Calculated properties

According to PBE, the (001) surface of BaCaBi (I4/mmm) has a surface energy γ of 0.25 J m⁻².